Calculated properties

compound	symmetry	system	theory	remark	result
ruthenium metal (Ru)	P63/mmc, no. 194	impurity-diffusion jump of one silver atom into a neighboring ruthenium vacancy, jump vector (0.33, 0.67, 0.5) in fractional coordinates, jump length 2.64 Å	r2SCAN meta-GGA	not checked against measurements	migration energy Em 1.38 eV
dinickel silicide (Ni2Si)	Pnma, no. 62	vacancy-mediated Ni self-diffusion jump, diffusion step of 2.61 Å between Ni sites, from 4c (closest atom Si, 2.32 Å away) to 4c (closest atom Si, 2.29 Å away), displacement 0.37, 0, 0.27 in lattice coordinates	r2SCAN meta-GGA	not checked against measurements	migration energy Em 1.37 eV; saddle-point energy relative to the final state of the forward jump 1.36 eV
elemental silver (Ag)	Fm-3m, no. 225	impurity-diffusion jump of one vanadium atom into a neighboring silver vacancy, jump vector (0, 0.5, 0.5) in fractional coordinates, jump length 2.9 Å	RPBE	not checked against measurements; sensitive to the k-points; not relaxed in its magnetic state	migration energy Em 0.63 eV
titanium monosilicide (TiSi)	Pnma, no. 62	vacancy-mediated Si self-diffusion jump, jump vector (0.5, 0, -0.21) in fractional coordinates, jump length 3.42 Å	r2SCAN meta-GGA	not checked against measurements	migration energy Em 2.85 eV